Calculated properties

| Compound | Space group | System | Functional | Remark | Result |
|---|---|---|---|---|---|
| α-quartz SiO2 | P3221 | Se on O's site, net spin 1 μB at charge -1 and 0 μB at charge -2, in a metastable form at charge -1 | HISS | one charge is never the lowest (negative U); such values missed their lab check | full width at half maximum of the emission band at 0 K for electron capture at charge -1 0.56 eV; free-to-bound emission linewidth at 0 K (hole capture in charge state -2) 0.55 eV |
| ScCl | R-3m | - | rev-vdW-DF2 | not checked against measurements; open d shells are described poorly without a U | E_f -1.6 eV atom⁻¹ |
| hydroxylated (-111) surface of monoclinic HfO2 with 2.3 terminal and 2.3 bridging OH groups per nm² | - | Hf atom (in C10H10ClHf; bonded to 10 C and Cl, and to O of the surface) of the adsorbed product of the step O-H* + HfCp2Cl2 → O-Hf(C5H5)2Cl* + HCl, adsorbed at an areal density of 0.76/nm² | r²SCAN ΔSCF on r²SCAN+rVV10 geometries | its lab check passed, but had no case like this; its calibration, in a metal, may not carry over; the product may have lower forms; less sure for a transition metal in a compound | Hf 4f7/2 XPS binding energy referred to the vacuum level of the surface before adsorption and calibrated to a single measured peak 21.43 eV |
| amorphous InGaZnO4 with a low mass density of 5.24 g cm⁻³ | - | Zn atom (bonded to 3 O and 1 H; to 4 O without the defect; 1.81 Å from the defect) at an O vacancy holding two H (charge +2; as one H on metal and a hydroxyl; the missing O was bonded to 1 In, 1 Ga and 1 Zn; nearest metals Ga at 1.6 Å, Zn at 2.0 Å, Zn at 3.0 Å, In at 3.0 Å and In at 3.6 Å) | HSE06 on r²SCAN geometries | such values missed their lab check; a learned potential made the glass | ⁶⁷Zn NMR quadrupolar coupling parameter C_Q 29.4 MHz |
| interstitial H in amorphous In-Zn oxide (In:Zn = 2:1) | - | 168-atom sample no. 5, Fermi level at the conduction band minimum, against ½H2 | r2SCAN | a learned potential made the glass; the activation energy is too high, to judge by measurements | E_f + E_m (lowest formation energy, long-range migration barrier), q = +1 -0.37 eV |
| c-[CCCHCHCHCH]* → CCHCHCHCHC* on Ru(10-11) | - | - | r²SCAN+rVV10//rev-vdW-DF2 | the same calculation in rev-vdW-DF2 missed its lab check | E_a from the adsorbed reactant 1.32 eV |
| Si0.5Ge0.5(100)-(2×1), with one H on each dimer atom | - | reaction Ge-H* + AsH3 → Ge-AsH2* + H2, 1.22 nm² cell, gas at 10 Pa | transition-state theory on r²SCAN+rVV10 | this method missed its lab check on sticking probabilities; one random arrangement of the alloy; with estimated vibrations | log10 of net reaction events per site per second at 150 °C, disregarding competing reactions -18.1; log10 of net reaction events per site per second at 250 °C, disregarding competing reactions -14.3; log10 of net reaction events per site per second at 350 °C, disregarding competing reactions -11.7; log10 of net reaction events per site per second at 450 °C, disregarding competing reactions -9.8 |
| bare AlN(10-10) | - | gain peak (mostly the antisymmetric deformation of CH3 bonded to Al and Si) in the infrared difference spectrum (after less before, reacting groups only, field normal to the surface, 20 cm-1 line width) of the step SiMe3(NMe2) → SiMe3* + NMe2*, 0.9 nm² cell | r²SCAN+rVV10 | the product may have lower forms | ω_harm 1449 cm⁻¹ |
| CrO2Cl2 + CO → CrOCl2 + CO2 (O transfer, gas phase) | - | - | PBE0-D3(BJ)//ωB97X-D3(BJ) | the same calculation in ωB97M-V missed its lab check on activation energies; spin-contaminated | Δ‡H at 298 K (singlet PES, referenced to separated reactants) 62.7 kJ/mol |
| interstitial O2 molecule in 3:1:1 amorphous In-Ga-Zn oxide (ratio In:Ga:Zn) | - | site beside a cavity, triplet O2 when q = 0, metal-bonded through only one O, O–In bond length 2.61 Å | r2SCAN | a learned potential made the glass; not checked against measurements, and a related check on crystals missed; one site in one model; in a larger cell the conduction band may take its electrons | E_CBM - E(0/−) 0.16 eV; E_CBM - E(−/2−) -0.19 eV |
| gas-phase dissociative ionization e⁻ + Mg(OH)(OiPr) → Mg(OH) + OiPr⁺ (rearranged) + 2 e⁻ | - | - | r²SCAN-D4//ωB97X-D3(BJ) | not checked against measurements | 0 K thermochemical threshold energy 9.52 eV |
| Sn substituting for Al at the Σ5 (310)[001] symmetric tilt grain boundary in CsCl-type RuAl | - | one solute atom per 0.84 nm² | RPBE | not checked against measurements | solute binding energy at the most stable site relative to a substitutional site in bulk RuAl, negative if bound -0.13 eV |